First-principles data

crystal & space group & system & theory & remark & E$_{f}$ [eV per atom] \\
\hline
Ba$_{2}$HfO$_{4}$ & I4/mmm, tetragonal & - & PBEsol & doubtful: it includes the strain energy of another functional's geometry & -3.27 \\
Ga2TeSe & R3m & sheet, 1 layer & r²SCAN & doubtful: it includes the strain energy of another functional's geometry & -0.53 \\
Ge$_{2}$BiSbTe$_{4}$Se & Cm, monoclinic & - & r²SCAN & doubtful: it includes the strain energy of another functional's geometry & -0.09 \\
ordered RuNiSn$_{0.5}$Ge$_{0.5}$Si & Pm, monoclinic & - & PBE & - & -0.34 \\
RuIr2NiSi8 & Pmmm & - & PET-OMat-S (machine-learned potential) & - & -0.42 \\
Sn$_{3}$S$_{2}$Se$_{4}$ & - & atomically thin sheet & PBE+D3 & doubtful: it includes the strain energy of another functional's geometry & -0.32 \\
ordered Hf$_{0.75}$Ti$_{0.25}$O$_{2}$ & I$\bar{4}$2m, tetragonal & - & PBE & - & -3.43 \\
Ba$_{2}$PbTi$_{3}$O$_{9}$ & P3m1, trigonal & - & LAK & doubtful: it includes the strain energy of another functional's geometry & -3.16 \\
Ti3ZrO8 & P-42m & - & PBE & - & -3.02 \\
Ge2SSe & P21/m & - & rev-vdW-DF2 & - & -0.32 \\
GeBiSbTe4 & R3m & sheet, 1 layer & optB86b-vdW & doubtful: it includes the strain energy of another functional's geometry & -0.11 \\
InGaAl2Se6 & R3 & - & LDA & - & -0.63 \\